Calculated properties

1. MnRh₂Ir₂Ga₃ (F4̄3m, #216): r2SCAN volumetric mass density 12.91 g/cm3, formation energy with respect to competing phases -4 meV per atom, cohesive energy per atom 5.23 eV/atom, density of states at the Fermi level 0.16 per eV per atom